Calculated properties

According to HSE06, NbTi5 (No. 191) has a C33 of 309.5 GPa, a C44 of 64.81 GPa, a maximum zone-centre phonon frequency ω_max of the modelled cell of 323.4 cm⁻¹, a ν_VRH of 0.296, a polycrystalline longitudinal sound velocity of 6.425 km/s and a polycrystalline transverse sound velocity of 3.460 km/s.
At the PBEsol level, ZnWNb6 (No. 139) shows a C33 of 267.2 GPa, a C44 of 42.07 GPa, a ν_VRH of 0.382, a polycrystalline longitudinal sound velocity of 5.060 km/s, a polycrystalline transverse sound velocity of 2.211 km/s and a Debye temperature from elastic constants of 289.6 K.
According to HSE12s, LaAgMgCd4 (P4/mmm) has a C33 of 65.29 GPa, a C44 of 16.10 GPa, a ν_VRH of 0.339, a polycrystalline longitudinal sound velocity of 3.216 km/s, a polycrystalline transverse sound velocity of 1.588 km/s and a Debye temperature from elastic constants of 179.7 K.
According to PBEsol, Zr2WMo (P4mm) has a C33 of 175.3 GPa, a C44 of 64.93 GPa, a Drude plasma energy ħω_p averaged over directions of 5.378 eV, a ħω_p,ab of 5.782 eV, a Drude plasma energy ħω_p along the c axis of 4.463 eV and a ρ_0λ averaged over transport directions of 8.700 10⁻¹⁶ Ω m².